According to LDA, a neutral vacancy on the Al sublattice (V_Al) in AlGaO3 (R3c, No. 161) (40-site supercell) has a M_tot per cell of 3 μB and a maximum site-projected spin moment of 0.241 μB.
According to rev-vdW-DF2, a Bi substitutional on Si (Bi_Si) (site 5 of 5) in ordered Ge0.5Si2.5N4 (Pm, No. 6) (site fraction 1/15) has a M_tot per cell of 0.999 μB and a maximum site-projected spin moment of 0.176 μB.
According to GGA-PBEsol, an As substitutional on Se (As_Se) in CdMg2Se2S (Cmc2_1, No. 36) (with 25% arsenic) has a M_tot per cell of 1 μB and a maximum site-projected spin moment of 0.292 μB.
According to r²SCAN, a C substitutional on N (C_N) (site 2 of 2) in Al5ScN6 (C2/m, No. 12) (site fraction 1/18) (remark: doubtful: the moment doesn't fit the electron count, so bands are partly filled on this k-mesh) has a M_tot per cell of 0.860 μB and a maximum site-projected spin moment of 0.237 μB.